HSE06 ΔSCF on r2SCAN+rVV10 geometries gives a surface Al atom (bonded to 4 O and F, and to O of the adsorbate; 1.9 Å below the adsorbate-free surface's top heavy atom) beside intact adsorbed CO2 on amorphous Al<sub>2</sub>O<sub>3</sub> with 7.2 F atoms/nm² (coverage 0.90 per nm²) (remark: its lab check passed, but had no case like this; one small patch, and a learned potential made the glass; the surface is metastable, as it has a lower form; its calibration, in a metal, may not carry over) an Al 2p3/2 core-level binding energy (CLBE, from the surface's pre-adsorption vacuum level, aligned to one measured peak) of 82.14 eV. PBEsol ΔSCF on r2SCAN+rVV10 geometries predicts that a surface Al atom (bonded to 8 Al, and to F of the adsorbate; 0.3 Å above the adsorbate-free surface's top heavy atom; one of 2 alike) beside the adsorbed product of the step WF6 → WF5* + F* on clean Al(111) (coverage 0.91 per nm²) (remark: its lab check passed, but had no case like this; the product may have lower forms) has an Al 2p3/2 core-level binding energy relative to E<sub>F</sub> (calibrated against one experimental peak) of 72.88 eV and a ΔBE(Al 2p3/2) vs. the substrate peak of 0.23 eV.